Calculated properties

Crystal, Space group, Theory, net spin moment [μ_B/atom]
La5AgIn4, P4/mmm, DFT (r2SCAN), 0.02
Rb2K3US6, "C2/m, No. 12", r2SCAN+rVV10, 0.08
Cs3PuNb2O8, "P-3m1, No. 164", DFT (r2SCAN), 0.00
NaSrCdF6, "P312, No. 149", DFT (r2SCAN), 0.11
NaAmW2O8, "I-4, No. 82", DFT (r2SCAN), 0.50
Gd2Cu2O2SeS, "P4mm, No. 99", DFT (r2SCAN), 0.00
Li5Fe5Si7O24, "P1, No. 1", r2SCAN+U, 0.12
MnBr2F8, "P-1, No. 2", r2SCAN+rVV10, 0.45
Bi2CuTiS5, Cmc21, r2SCAN+rVV10, 0.05
AgNi2S3, P-3m1, DFT (r2SCAN), 0.00
Fe2NiB2, "Cmmm, No. 65", DFT (r2SCAN), 0.00
Cu2P3O9, "C2/m, No. 12", r2SCAN+U, 0.07